Q: What does r²SCAN give for SrCu2GaAl (No. 44)?
A: The average Bader charge of Sr is 1.36 e, the average Bader charge of Cu is -0.69 e, the average Bader charge of Ga is -1.02 e and the average Bader charge of Al is 1.04 e.

Q: What does r2SCAN+U shifted to the HSE06 gap give for CeCrBO5 (No. 15)?
A: The long-wavelength refractive index is 2.31, the electronic dielectric constant is 5.32, the refractive index at 589 nm is 2.57, the long-wavelength refractive-index anisotropy is 0.367, the Δn(589 nm) is 0.611 and the E_onset (direct absorption, α = 1/μm) is 1.99 eV.

Task: estimate the r2SCAN+U result for Li3FeAl2O6 (C2/m).
Answer: E above hull 22 meV per atom and mass per unit volume 3.73 g/cm³

Task: estimate the r2SCAN+rVV10 result for Li2InBr3 (No. 115).
Answer: ab-plane hole mass 1.4 mₑ and mh* along c 6.4 mₑ